Calculated properties

rVV10 gives rock-salt ThS an E_f of -1.86 eV atom⁻¹. As measured, ThS (Fm-3m) has a formation enthalpy of -399.6 kJ/mol (cubic, 298 K).